harmonic transition-state theory on optB88-vdW//rev-vdW-DF2 predicts that the reaction Al(C2H5)3* → Al(C2H5)2* + C2H5* on Al/Rh-terminated RhAl(110) precovered with 5.9 Cl per nm² (1.01 nm² cell) (remark: the same calculation in rev-vdW-DF2 missed its lab check on clean surfaces' barriers; the layer rearranges into a higher form than its reference, and a lower one may exist; it may split as it lands; the saddle has no imaginary mode on a rigid slab; may be too fast, as any rise to the separated fragments isn't counted) has a log10 of the forward rate coefficient in s⁻¹ at 200 °C of 9.1, a log10 of the forward rate coefficient in s⁻¹ at 300 °C of 9.7 and a log10 of the forward rate coefficient in s⁻¹ at 400 °C of 10.1.
harmonic transition-state theory on RPBE//rev-vdW-DF2 predicts that the reaction hfac* → CF3C(O)CC(CF3)O* + H* on Rh(100) (hfac: hexafluoroacetylacetonate) has a log10 of the forward rate coefficient in s⁻¹ at 200 °C of 7.6, a log10 of the forward rate coefficient in s⁻¹ at 300 °C of 8.6, a log10 of the forward rate coefficient in s⁻¹ at 400 °C of 9.3 and a log10 k$_{b}$ (s⁻¹ per site, unit coverages) at 300 °C of 5.8.
harmonic transition-state theory on RPBE//rev-vdW-DF2 predicts that the step N$_{2}$O* → NO* + N* on hfac-precovered Ir(111) (1.9 hfac/nm²) (1.61 nm² cell, hfac: hexafluoroacetylacetonate) (remark: the barrier may be far too high, as the top wasn't joined to the reactant; no saddle, as the path falls straight to the products; the reactant is unbound in this method, so this means little) has a log10 of the forward rate coefficient in s⁻¹ at 200 °C of 13.0, a log10 of the forward rate coefficient in s⁻¹ at 300 °C of 13.1 and a log10 of the forward rate coefficient in s⁻¹ at 400 °C of 13.1.
harmonic transition-state theory on rev-vdW-DF2 gives the reaction Si2Cl6* → 2 SiCl3* on Si-terminated CoSi2(111) precovered with 0.7 iPr-dad per nm² (1.49 nm² cell, iPr-dad: 1,4-diisopropyl-1,4-diazabutadiene) (remark: this method missed its lab check on clean surfaces' barriers; only an estimate, as no saddle converged; may be too fast, as any rise to the separated fragments isn't counted) a log10 of the forward rate coefficient in s⁻¹ at 200 °C of 0.2, a log10 of the forward rate coefficient in s⁻¹ at 300 °C of 2.3, a log10 of the forward rate coefficient in s⁻¹ at 400 °C of 3.8 and a log10 of the probability of reaction per impinging gas molecule at 300 °C, provided the layer does not block it of -8.8.